First-principles data

PBEsol gives monoclinic NbTi2Te4 (C2/m, monoclinic) (biaxial ε∥ = +0.75%, (001) plane) a cell parameter a of 14.38 Å, a unit cell dimension b of 3.685 Å, a c of 6.945 Å, a density of 7.139 g/cc, an avg. NN distance rNN of 2.744 Å and a minimum first-shell coordination distance d_min of Nb of 2.756 Å.
r2SCAN predicts that monoclinic NiCoZr2Si2 (C2/m, monoclinic) (uniaxial strain ε = -0.75% along [100]) has a cell parameter a of 9.556 Å, a unit cell dimension b of 3.612 Å, a c of 5.090 Å, a density of 6.735 g/cc, an avg. NN distance rNN of 2.461 Å and a minimum first-shell coordination distance d_min of Co of 2.324 Å.
r2SCAN predicts that tetragonal GaFeHf4 (P4/mcc, tetragonal) has a cell parameter a of 6.430 Å, a c of 5.551 Å, a density of 12.15 g/cc and an avg. NN distance rNN of 2.656 Å.
HSE06 gives monoclinic ordered Ga0.125Al0.875P0.25As0.75 (Pm, monoclinic) (biaxial ε∥ = +1%, (100) plane) a cell parameter a of 6.842 Å, a unit cell dimension b of 4.017 Å, a c of 13.31 Å, a density of 3.555 g/cc, an avg. NN distance rNN of 2.425 Å and a minimum first-shell coordination distance d_min of Ga of 2.420 Å.